First-principles data

| Formula | Symmetry | Theory | Theoretical energy band gap [eV] |
|---|---|---|---|
| AuRhS2 | R-3m | HSE06 | 1.59 |